## magnesium carbide Mg2C3 (C2/m), (100)-oriented surface, t_film = 4.7 Å
mBEEF results
surface energy: 1.26 J/m²

## MoCo3Al2 (P4/mmm), (110) surface, 5.8 Å film
HSE06 results
remark: doubtful: it includes the strain energy of another functional's geometry
surface energy: 2.87 J/m²

## iron palladium antimonide Fe2Pd8Sb (C2/m), (100)-oriented surface, t_film = 13.3 Å
HSE03 results
remark: doubtful: it includes the strain energy of another functional's geometry
surface energy: 1.56 J/m²

## L10 CoNi(110) surface, t_film = 10.3 Å
SevenNet-l3i5 (machine-learned potential) results
surface energy: 2.54 J/m²

## molybdenum zinc nitride Mo3Zn2N (P4_132), (001)-oriented surface, t_film = 10.1 Å
r2SCAN+D3(BJ) results
surface energy: 3.00 J/m²

## gamma-TeO2 (P212121), (100) surface, 6.4 Å film
r²SCAN results
surface energy: 0.55 J/m²

## V3Mo2Ru (P4/mmm), (110) surface, 4.3 Å film
PET-OMat-S (machine-learned potential) results
surface energy: 2.59 J/m²

## HfPo(11-20) surface (P6_3/mmc), t_film = 5.6 Å
HSE06 results
remark: doubtful: it includes the strain energy of another functional's geometry
surface energy: 0.66 J/m²

## Bi2Sb2Te3(11-20) surface (R-3m), t_film = 10.9 Å
HSE06 results
remark: doubtful: it includes the strain energy of another functional's geometry
surface energy: 0.39 J/m²

## Pd2NiGe4 (R-3m), (10-11) surface, 9.9 Å film
PET-OMat-S (machine-learned potential) results
surface energy: 0.65 J/m²

## Nb-V-Mn compound NbVMn2 (P4/mmm), (110)-oriented surface, t_film = 4.1 Å
vdW-DF2 results
remark: doubtful: it includes the strain energy of another functional's geometry
surface energy: 2.09 J/m²

## InGa2P2Sb (Imm2), (100) surface, 8.1 Å film
WC results
remark: doubtful: it includes the strain energy of another functional's geometry
surface energy: 0.56 J/m²

## Ti-Au-Al compound Ti3Au4Al (I4/mmm), (100)-oriented surface, t_film = 6.6 Å
r²SCAN results
remark: doubtful: it includes the strain energy of another functional's geometry
surface energy: 1.44 J/m²

## Ta-Au compound TaAu5 (Amm2), (010)-oriented surface, t_film = 7.0 Å
HSE06 results
remark: doubtful: it includes the strain energy of another functional's geometry
surface energy: 1.18 J/m²

## AlBN2(100) surface (P-4m2), t_film = 12.6 Å
HSE06 results
surface energy: 1.92 J/m²

## potassium indium sulfide KInS (Cmcm), (001)-oriented surface, t_film = 12.0 Å
PBEsol results
surface energy: 0.22 J/m²

## tungsten indium oxide WInO4 (P2_1/c), (001)-oriented surface, t_film = 8.0 Å
r²SCAN results
surface energy: 1.02 J/m²

## Y5CS5 (C2/m), (100) surface, 17.2 Å film
PBEsol results
surface energy: 1.39 J/m²

## BaCrO4 (Cmcm), (100) surface, 7.7 Å film
r2SCAN+rVV10 results
remark: doubtful: it includes the strain energy of another functional's geometry
surface energy: 0.33 J/m²

## Pb3SnSSe3(010) surface (Cm), t_film = 6.4 Å
r²SCAN results
surface energy: 0.43 J/m²

## lanthanum nickel silicide La3Ni2Si3 (Cmcm), (001)-oriented surface, t_film = 7.6 Å
MACE-MPA-0 (machine-learned potential) results
surface energy: 1.13 J/m²

## niobium manganese arsenide NbMnAs (P-62m), (10-10)-oriented surface, t_film = 11.1 Å
PBEsol results
remark: not the ground state; doubtful
surface energy: 2.14 J/m²

## Rh-Cu compound Rh3Cu7 (C2/m), (110)-oriented surface, t_film = 10.5 Å
r2SCAN+D3(BJ)-ATM results
surface energy: 2.29 J/m²

## Ti-Mn-Pt compound TiMn2Pt3 (Cmmm), (010)-oriented surface, t_film = 5.9 Å
LDA results
remark: not the ground state; doubtful: it includes the strain energy of another functional's geometry
surface energy: 2.68 J/m²

## Pd6Ge2Sb(10-10) surface (P-62m), t_film = 12.3 Å
HSE06 results
remark: doubtful: it includes the strain energy of another functional's geometry
surface energy: 1.27 J/m²

## Mn-Ni-Cu compound MnNiCu2 (I4/mmm), (100)-oriented surface, t_film = 3.5 Å
PBEsol results
surface energy: 2.06 J/m²

## orthorhombic MoB(100) surface, t_film = 9.4 Å
r2SCAN+SOC results
remark: doubtful: it includes the strain energy of another functional's geometry
surface energy: 3.86 J/m²

## InAl2P2Sb (I-4m2), (100) surface, 6.2 Å film
r²SCAN results
surface energy: 0.80 J/m²

## SrLaZn2Si2 (P-3m1), (11-20) surface, 8.4 Å film
PBEsol results
surface energy: 1.27 J/m²

## La-Rh-Zn compound La2Rh3Zn (P6_3/mmc), (10-10)-oriented surface, t_film = 9.6 Å
PBEsol results
surface energy: 1.44 J/m²

## Mn-Rh-Pt compound Mn3Rh2Pt (P-3m1), (10-10)-oriented surface, t_film = 7.4 Å
PBEsol results
surface energy: 2.36 J/m²

## barium magnesium tin arsenide BaMgSnAs2 (Cmc2_1), (100)-oriented surface, t_film = 6.8 Å
WC results
remark: doubtful: it includes the strain energy of another functional's geometry
surface energy: 0.71 J/m²